Simulation summary

breithauptite (nickel antimonide), (11-20)-oriented single crystal, current in the (11-20) plane at 90° to [0001], completely diffuse boundary scattering at the surfaces
functional: r2SCAN + a Boltzmann size-effect model
remark: not checked against measurements; its bulk resistivity comes from a calculation that missed its lab check
resistivity at 295 K for a film thickness of 5 nm: 17.3 uOhm cm
resistivity at 295 K for a film thickness of 10 nm: 12.8 uOhm cm
resistivity at 295 K for a film thickness of 20 nm: 10.3 uOhm cm

B3Nb2 (space group Cmcm), (010)-oriented single crystal, current in the (010) plane at 90° to [001], completely diffuse boundary scattering at the surfaces
functional: r2SCAN + a Boltzmann size-effect model
remark: not checked against measurements; its bulk resistivity comes from a calculation that missed its lab check
resistivity at 295 K for a film thickness of 5 nm: 20.0 uOhm cm
resistivity at 295 K for a film thickness of 10 nm: 15.9 uOhm cm
resistivity at 295 K for a film thickness of 20 nm: 13.7 uOhm cm

C16 copper dialuminide, (001)-oriented single crystal, current direction [100], completely diffuse boundary scattering at the surfaces
functional: r2SCAN + a Boltzmann size-effect model
remark: not checked against measurements; its bulk resistivity comes from a calculation that missed its lab check
resistivity at 295 K for a film thickness of 5 nm: 18.9 uOhm cm
resistivity at 295 K for a film thickness of 10 nm: 12.1 uOhm cm
resistivity at 295 K for a film thickness of 20 nm: 8.57 uOhm cm

In3Pd2 (space group P-3m1), (10-11)-oriented single crystal, current in the (10-11) plane at 90° to [-12-10], completely diffuse boundary scattering at the surfaces
functional: r2SCAN + a Boltzmann size-effect model
remark: not checked against measurements; its bulk resistivity comes from a calculation that missed its lab check
resistivity at 295 K for a film thickness of 5 nm: 30.9 uOhm cm
resistivity at 295 K for a film thickness of 10 nm: 21.2 uOhm cm
resistivity at 295 K for a film thickness of 20 nm: 15.7 uOhm cm

orthorhombic tungsten monoboride, (001)-oriented single crystal, current direction [100], completely diffuse boundary scattering at the surfaces
functional: r2SCAN + a Boltzmann size-effect model
remark: not checked against measurements; its bulk resistivity comes from a calculation that missed its lab check
resistivity at 295 K for a film thickness of 5 nm: 29.4 uOhm cm
resistivity at 295 K for a film thickness of 10 nm: 22.9 uOhm cm
resistivity at 295 K for a film thickness of 20 nm: 19.6 uOhm cm

C54 TiSi2 (space group Fddd), (001) top surface, current along [110], single crystal with fully diffuse surfaces, with a the shortest axis and c the longest
functional: r2SCAN + a Boltzmann size-effect model
remark: not checked against measurements; its bulk resistivity comes from a calculation that missed its lab check
resistivity at 295 K for a film thickness of 5 nm: 17.6 uOhm cm
resistivity at 295 K for a film thickness of 10 nm: 14.4 uOhm cm
resistivity at 295 K for a film thickness of 20 nm: 12.7 uOhm cm

nickel monoboride (NiB) (space group Cmcm), (110)-oriented single crystal, current direction [001], completely diffuse boundary scattering at the surfaces
functional: r2SCAN + a Boltzmann size-effect model
remark: not checked against measurements; its bulk resistivity comes from a calculation that missed its lab check
resistivity at 295 K for a film thickness of 5 nm: 16.4 uOhm cm
resistivity at 295 K for a film thickness of 10 nm: 12.4 uOhm cm
resistivity at 295 K for a film thickness of 20 nm: 10.2 uOhm cm

Al3Ru2 (space group I4/mmm), (110)-oriented single crystal, current direction [1-10], completely diffuse boundary scattering at the surfaces
functional: r2SCAN + a Boltzmann size-effect model
remark: not checked against measurements; its bulk resistivity comes from a calculation that missed its lab check
resistivity at 295 K for a film thickness of 5 nm: 23.9 uOhm cm
resistivity at 295 K for a film thickness of 10 nm: 16.3 uOhm cm
resistivity at 295 K for a film thickness of 20 nm: 11.7 uOhm cm

Co2HfSi2 (space group I4/mmm), single-crystalline, specularity parameter p = 0, average over crystal orientations
functional: PBEsol + a Boltzmann size-effect model
remark: not checked against measurements; its bulk resistivity comes from a calculation that missed its lab check
resistivity at 295 K for a film thickness of 5 nm: 28.4 uOhm cm
resistivity at 295 K for a film thickness of 10 nm: 21.7 uOhm cm
resistivity at 295 K for a film thickness of 20 nm: 18.1 uOhm cm
resistivity at 295 K for a film thickness of 50 nm: 15.9 uOhm cm

A15 Mo3Sn (space group Pm-3n), (110) top surface, current in that plane and perpendicular to [001], single crystal with fully diffuse surfaces
functional: r2SCAN + a Boltzmann size-effect model
remark: not checked against measurements; its bulk resistivity comes from a calculation that missed its lab check
resistivity at 295 K for a film thickness of 5 nm: 25.9 uOhm cm
resistivity at 295 K for a film thickness of 10 nm: 21.7 uOhm cm
resistivity at 295 K for a film thickness of 20 nm: 19.6 uOhm cm

Rh2As (space group Fm-3m), averaged over orientations, single crystal with fully diffuse surfaces
functional: r2SCAN+SOC + a Boltzmann size-effect model
remark: not checked against measurements; its bulk resistivity comes from a calculation that missed its lab check
resistivity at 295 K for a film thickness of 5 nm: 13.4 uOhm cm
resistivity at 295 K for a film thickness of 10 nm: 9.29 uOhm cm
resistivity at 295 K for a film thickness of 20 nm: 6.98 uOhm cm
resistivity at 295 K for a film thickness of 50 nm: 5.48 uOhm cm

CPbTi2 (space group P63/mmc), (11-20)-oriented single crystal, current in the (11-20) plane at 90° to [1-100], completely diffuse boundary scattering at the surfaces
functional: r2SCAN + a Boltzmann size-effect model
remark: not checked against measurements; its bulk resistivity comes from a calculation that missed its lab check
resistivity at 295 K for a film thickness of 5 nm: 89.2 uOhm cm
resistivity at 295 K for a film thickness of 10 nm: 73.7 uOhm cm
resistivity at 295 K for a film thickness of 20 nm: 65.2 uOhm cm

LuNi2Si2 (space group I4/mmm), (101)-oriented single crystal, current direction [010], completely diffuse boundary scattering at the surfaces
functional: r2SCAN + a Boltzmann size-effect model
remark: not checked against measurements; its bulk resistivity comes from a calculation that missed its lab check
resistivity at 295 K for a film thickness of 5 nm: 34.4 uOhm cm
resistivity at 295 K for a film thickness of 10 nm: 27.3 uOhm cm
resistivity at 295 K for a film thickness of 20 nm: 23.7 uOhm cm

CaNi2P2 (space group I4/mmm), averaged over orientations, single crystal with fully diffuse surfaces
functional: PBEsol + a Boltzmann size-effect model
remark: not checked against measurements; its bulk resistivity comes from a calculation that missed its lab check
resistivity at 295 K for a film thickness of 5 nm: 25.9 uOhm cm
resistivity at 295 K for a film thickness of 10 nm: 19.9 uOhm cm
resistivity at 295 K for a film thickness of 20 nm: 16.6 uOhm cm
resistivity at 295 K for a film thickness of 50 nm: 14.6 uOhm cm

face-centered cubic iridium, (110)-oriented single crystal, current direction [1-10], completely diffuse boundary scattering at the surfaces
functional: r2SCAN + a Boltzmann size-effect model
resistivity at 295 K for a film thickness of 5 nm: 7.31 uOhm cm
resistivity at 295 K for a film thickness of 10 nm: 6.03 uOhm cm
resistivity at 295 K for a film thickness of 20 nm: 5.32 uOhm cm